First-principles data

transition-state theory on optB88-vdW//r2SCAN+rVV10 gives the reaction CH3O3S* → CH3O2S* + O* at a full inhibitor layer of methanesulfonic acid (bound by MeSO3H → CH3SO3* + ½ H2; 5.4 per nm²) on clean Cu(111) (1.48 nm² periodic slab model) (remark: r2SCAN+rVV10 missed its lab check on layers' densities and losses; faster ways of decomposing weren't searched; other bonds change too; the initial surface has a lower form; the product can fall back, so it assumes a further step that takes 1 s; the products may lie far above their lowest places; with estimated vibrations) a log10 of the net rate per site in s⁻¹, ignoring competing reactions (150 °C) of -6.8, a log10 of the net rate per site in s⁻¹, ignoring competing reactions (250 °C) of -5.5, a log10 of the net rate per site in s⁻¹, ignoring competing reactions (350 °C) of -4.7 and a log10 of the net rate per site in s⁻¹, ignoring competing reactions (450 °C) of -4.0. transition-state theory on HSE06-D3(BJ)//r2SCAN+rVV10 gives the reaction [C6H6N]* + HfCl4 → Cl* + [C6H6N]HfCl3 at a full inhibitor layer of aniline (bound by aniline → C6H6N* + H*; 2.7 per nm²) on bare amorphous Al2O3 (1.11 nm² cell, gas at 10 Pa) (remark: not checked against measurements; from a constrained structure, not a true saddle; one patch of a glass that a learned potential made; the products lie above the transition state; with estimated vibrations) a log10 of the net rate per site in s⁻¹, ignoring competing reactions (150 °C) of -1.2, a log10 of the net rate per site in s⁻¹, ignoring competing reactions (250 °C) of 1.9 and a log10 of the net rate per site in s⁻¹, ignoring competing reactions (350 °C) of 2.5.